- orthorhombic tungsten ditelluride (Pmn21): DFT (LDA) local spin moment on W 0.00 μ_B
- W10O29 (P2/m): PBE0 local spin moment on W 0.00 μ_B
- monoclinic tungsten tetrachloride (C2/m): BEEF-vdW local spin moment on W 0.00 μ_B